Calculated properties

Crystal; Space group; Method; Result
F-43m InAs (110) covered by P-4m2 InGaSb2 (100) [zincblende (110)]; -; r²SCAN+rVV10; "work of separation 1.30 J/m²; shortest distance across 2.61 Å; interface dipole -0.153 eV"
Y2Fe2C3; C2/m, monoclinic; DFT-r2SCAN; "largest atomic moment 1.72 μB; magnetisation 0.00 T; size of the spin polarisation at Fermi level 0.00 %; lead of parallel spins over the best other order -95 meV per magnetic atom"